DFT results

At the r2SCAN level, CsIrPbH6 in P3m1 shows a mean atoms-in-molecules (AIM) charge on Cs of 0.82 e, a mean atoms-in-molecules (AIM) charge on Ir of 0.13 e, a mean atoms-in-molecules (AIM) charge on Pb of 0.98 e and a mean atoms-in-molecules (AIM) charge on H of -0.32 e. According to r2SCAN+U, MgTi2(PO4)3 in R-3c has a mean atoms-in-molecules (AIM) charge on Mg of 1.80 e, a mean atoms-in-molecules (AIM) charge on Ti of 2.34 e, a mean atoms-in-molecules (AIM) charge on P of 3.91 e and a mean atoms-in-molecules (AIM) charge on O of -1.52 e.